monoclinic HfO2 (P21/c), F on O's site, threefold O site, charge +1
functional: DFT-PBEsol
distance from F to Hf (the nearest Hf): 2.14 Å
stretching force constant between F and Hf (the nearest Hf): 3.8 eV/Å²
distance from F to Hf (the 2nd nearest Hf): 2.17 Å
stretching force constant between F and Hf (the 2nd nearest Hf): 2.3 eV/Å²
distance from F to Hf (the 3rd nearest Hf): 2.26 Å
stretching force constant between F and Hf (the 3rd nearest Hf): 1.2 eV/Å²